First-principles data

## Sn₂SSe, free-standing 2D crystal
SCAN results
remark: doubtful
mean electron mass: 0.15 electron masses

## half-Heusler ZrPdPb (space group F-43m)
SOGGA11-X results
computed band gap: 1.61 eV